## Nb5W4Al in P4/mmm, (101)-oriented surface, 9.5 Å thin film
PBEsol results
calculated band gap: 0.00 eV

## Au6Cu7 in R-3m, (10-11)-oriented surface, 12.6 Å thin film
PBEsol results
calculated band gap: 0.00 eV

## Be6NiZn in R-3m, (11-20)-oriented surface, 9.2 Å thin film
HSE12 results
calculated band gap: 0.00 eV

## SrLaCo in Cmcm, (001)-oriented surface, 7.9 Å thin film
HSE06 results
calculated band gap: 0.00 eV

## Ba2TaS2Se2 in I4/mmm, (100)-oriented surface, 7.2 Å thin film
r2SCAN results
calculated band gap: 0.00 eV

## InGa3AlSb5 in Cm, (010)-oriented surface, 6.6 Å thin film
HISS+SOC results
calculated band gap: 0.70 eV

## barium hexafluoroplumbate(IV) (BaPbF6) in R-3
PBEsol+D3(BJ) results
calculated band gap: 3.07 eV

## Y2NiAl in P4/mmm
BEEF-vdW results
calculated band gap: 0.00 eV

## L12 Pt3Al
HSE06 results
calculated band gap: 0.00 eV

## Cu2HfS3 in C2/m
HSE06 results
calculated band gap: 1.58 eV

## SrAu6Ge in R-3m, (11-20)-oriented surface, 10.3 Å thin film
HISS results
calculated band gap: 0.00 eV

## Ag4TeSe5 in I4/m, (110)-oriented surface, 18.5 Å thin film
PBEsol results
calculated band gap: 0.00 eV